Simulation summary

Q: What does PBEsol give for Ni2Pt2Co [I4mm]?
A: The DOS near EF (about ±0.4 eV) is 1.346 states/eV per atom, the spin polarisation near the Fermi level is -44.93 % and the largest on-site spin moment is 1.864 μ_B.

Q: What does PBEsol give for AlTi4CN2 [P63/mmc]?
A: The stiffness matrix element C33 is 365.1 GPa, the stiffness matrix element C44 is 152.3 GPa and the ν_VRH is 0.205.

Q: What does OFR2 give for a Re atom occupying a Sn lattice site in L12 SnPt3 (site fraction 1/8)?
A: The DOS near EF (about ±0.4 eV) is 0.500 states/eV per atom, the spin polarisation near the Fermi level is 9.58 % and the largest on-site spin moment is 1.381 μ_B.

Q: What does LDA give for the Fe2Y3B2N3(1 0 0) surface [I4/mmm] (5.1 Å thick) (remark: doubtful: it includes the strain energy of another functional's geometry)?
A: The surface energy is 2.87 J/m^2.

Task: estimate the PBEsol result for a neutral Fe vacancy (7-fold site) in NiFe8Y3 [R-3m] (simulation box of 36 atoms).
Answer: DOS near EF (about ±0.4 eV) 1.073 states/eV per atom, spin polarisation near the Fermi level -27.25 %, total spin moment per cell 45.03 μ_B and largest on-site spin moment 2.254 μ_B

Task: estimate the LDA result for a Co atom occupying a Cu lattice site in InCuSiTe4 [I-4] (site fraction 1/5).
Answer: calculated HOMO-LUMO energy gap ΔEHL 0.000 eV

Q: What does PBEsol give for As substituting for S (site 1 of 3) in BaLaCuS3 [Pnma] (1 in 24) (remark: doubtful: the moment doesn't fit the electron count, so bands are partly filled on this k-mesh)?
A: The total spin moment per cell is 0.889 μ_B and the largest on-site spin moment is 0.131 μ_B.

Q: What does r2SCAN+rVV10 give for a Fe atom occupying a Cu lattice site in BiCu2AgF8 [I422] (site fraction 1/4)?
A: The calculated largest energy gap near the Fermi level is 1.146 eV and the calculated HOMO-LUMO energy gap ΔEHL is 0.000 eV.

Task: estimate the AM05 result for HfTaNb [P3m1].
Answer: DOS near EF (about ±0.4 eV) 1.275 states/eV per atom

Q: What does PBEsol give for SnRu5Sc6 [Immm] (remark: without LO-TO splitting)?
A: The highest Γ-point phonon frequency is 303 cm-1.

Q: What does r2SCAN+rVV10 give for the Sn2Al3CoSc3(10-10) surface [P-62m] (6.0 Å thick)?
A: The surface energy is 1.29 J/m^2.

Q: What does r²SCAN give for the sodium aluminum iodide(1 0 0) surface [I-4] (7.1 Å thick)?
A: The calculated direct gap Eg,dir is 4.577 eV.

Task: estimate the LDA result for the AlGa3N2P2(11-20) surface [R3m] (5.3 Å thick) (remark: doubtful: it includes the strain energy of another functional's geometry).
Answer: surface energy 0.96 J/m^2

Task: estimate the revTPSS result for the calcium wolframate(0 1 0) surface [P2/c] (5.8 Å thick).
Answer: IP 7.45 eV

Q: What does HSE06 give for a neutral H interstitial in Sr2Ga3 [Cmcm] (50-atom cell, Sr-rich) (remark: doubtful: it includes the strain energy of another functional's geometry)?
A: The defect formation enthalpy ΔHf is -0.16 eV.

Task: estimate the HSE06 result for the palladium phosphide sulfide(0 0 1) surface [P213] (5.8 Å thick).
Answer: DOS near EF (about ±0.2 eV) 0.197 states/eV per atom

Task: estimate the r²SCAN result for a neutral Nb vacancy in W6NbTa [Cmmm] (32-atom cell, chemical potentials of the pure elements).
Answer: defect formation enthalpy ΔHf 4.80 eV

Q: What does PBEsol+D3 give for Zn4Sb3PI4 [Cm]?
A: The cell volume per atom is 31.0 Å^3/atom.

Q: What does r²SCAN give for a N atom occupying an O lattice site (site 3 of 4) in dolerophanite (Cu2SO5) (site fraction 1/20)?
A: The lattice parameter a is 9.526 Å, the b lattice parameter is 6.171 Å, the unit-cell edge length c is 7.362 Å, the mean shortest interatomic distance from the doping site is 1.589 Å and the change in average atomic volume is -0.736 %.

Q: What does PET-OMAD-S (machine-learned potential) give for ZnPb3STeSe2 [Amm2]?
A: The bulk elastic modulus is 29 GPa.

Task: estimate the DD-RSH-CAM result for CuAgBa2Te2F2 [P-4m2].
Answer: calculated largest energy gap near the Fermi level 3.122 eV and calculated HOMO-LUMO energy gap ΔEHL 3.122 eV

Q: What does r²SCAN give for the Cr2Ag2SiS6(0 1 0) surface [C2/m] (10.2 Å thick) (remark: not the ground state)?
A: The calculated VBM–CBM gap is 0.88 eV.

Task: estimate the HSE06 result for the CrWTa4(1 1 0) surface [P4/mmm] (4.5 Å thick) (remark: doubtful).
Answer: DOS near EF (about ±0.2 eV) 0.750 states/eV per atom

Q: What does MACE-MPA-0 (machine-learned potential) give for the hexagonal chromium heminitride(10-10) surface (4.1 Å thick)?
A: The surface energy is 2.30 J/m^2.

Task: estimate the SCAN+rVV10 result for a neutral Al-on-Y antisite in Al3Pd2IrY3 [P31m] (27-atom cell, chemical potentials of the pure elements) (remark: doubtful: it includes the strain energy of another functional's geometry).
Answer: defect formation enthalpy ΔHf 1.14 eV

Task: estimate the TM result for the AgBSe2(1 1 0) surface [I-42d] (6.0 Å thick) (remark: doubtful: it includes the strain energy of another functional's geometry).
Answer: surface energy 0.30 J/m^2

Q: What does HSE06 give for a sheet of HfZrS2Te2?
A: The IP is 5.04 eV.

Q: What does PBEsol+DMFT give for a neutral S vacancy (site 1 of 2) in FeTlS2 [C2/m] (simulation box of 32 atoms)?
A: The maximum long-time d-shell magnetic moment in the paramagnetic phase is 2.728 μ_B and the largest instantaneous d-electron local moment is 2.932 μ_B.

Task: estimate the MACE-MPA-0 (machine-learned potential) result for Ag3Ti [Fm-3m].
Answer: cell volume per atom 17.8 Å^3/atom

Task: estimate the PBEsol result for Sb substituting for Te (next to 2 Be and 2 Zn) in BeZn3Te4 [P-4m2] (1 in 16).
Answer: energy of substitution 1.45 eV

Q: What does r²SCAN give for an Al atom occupying a Mg lattice site in Cd3MgS4 [P-4m2] (site fraction 1/4)?
A: The lattice parameter a is 4.123 Å, the unit-cell edge length c is 11.65 Å, the avg. dopant–NN distance (4 neighbors) is 2.291 Å and the change in average atomic volume is 0.244 %.

Q: What does PBEsol give for Mn substituting for Cu (next to 3 Cu and 9 Pt) in Pt2Cu [P3m1] (1 in 12)?
A: The energy of substitution is -0.47 eV.